r²SCAN predicts that V₂Pd₃ [I4/mmm] has an average volume per atom of 14.6 Å^3/atom.
r²SCAN gives orthorhombic Gd₂TiO₅ an elongation of the crystal's equilibrium form of 1.209, a flatness of the equilibrium crystal habit of 1.13, a surface area fraction of the dominant form on the equilibrium crystal shape of 51 %, an area-averaged γ of the equilibrium crystal shape (ECS) of 1.00 J/m^2, a formation energy ΔE_f for a 5 nm crystallite of -3.546 eV atom⁻¹ and a Wulff crystal sphericity of 0.88.